Calculated properties

PW6B95-D3(BJ)//ωB97X-D3(BJ) predicts that Br + Si2H6 → HBr + SiH3SiH2 (abstraction, gas phase) has a heat of reaction ΔH at 298 K of 6.7 kJ mol⁻¹.